Calculated properties

the reaction N2H4* → 2 NH2* on Ir(111)
functional: rev-vdW-DF2
d$_{TS}$(N–N) of the breaking bond: 1.89 Å
ν‡ (magnitude of the imaginary frequency, fixed slab): 306 cm-1
net Bader charge of the adsorbate at the transition state: 0.04 e
zero-point vibrational energy correction to the forward reaction barrier: -0.09 eV